DFT results

| crystal | space group | case | theory | remark | substitution energy [eV] |
|---|---|---|---|---|---|
| hexagonal yttrium disilicide | - | Sn_Si, substituted fraction x = 1/16 | PBEsol | doubtful | 1.0 |
| monoclinic MnFeCo2Ni4 | C2/m | Ti_Mn, substituted fraction x = 1/4 | PBEsol | - | -1.3 |
| monoclinic Sc5S7 | C2/m | O_S (site 4 of 4), substituted fraction x = 1/21 | r2SCAN+D3(BJ)-ATM | - | -1.2 |
| BaBr2F8 | I-4 | Cl substituting for F (site 2 of 4), 1 in 32 | HSE06 | - | 1.9 |
| orthorhombic Ag2CdSiS4 | Pmn2_1 | O_S (site 1 of 3), substituted fraction x = 1/16 | r2SCAN+D3(BJ) | - | -1.5 |
| hexagonal YRh3Cu2 | P6/mmm | La_Y, substituted fraction x = 1/6 | PBEsol | - | -0.1 |
| tetragonal TaCuAl6 | P4/mmm | Zn_Cu, substituted fraction x = 1/4 | MACE-MPA-0 (machine-learned potential) | - | 0.5 |
| hexagonal niobium diselenide | P6_3/mmc | Sc_Nb (site 2 of 2), substituted fraction x = 1/12 | rVV10 | - | -0.7 |